Calculated properties

the reaction RuF* + H* → Ru* + HF* on Ru(0001) | rev-vdW-DF2 (remark: this method puts whole depositions too far uphill) | surface reaction energy ΔE, each adsorbate in its own cell: 1.49 eV
surface reaction Mo(CH₂CHCH₂)₂_ads → Mo(CH₂CHCH₂)_ads + CH₂CHCH₂_ads over Mo(110) | RPBE//rev-vdW-DF2 (remark: this method puts whole depositions too far uphill) | surface reaction energy ΔE, each adsorbate in its own cell: 0.18 eV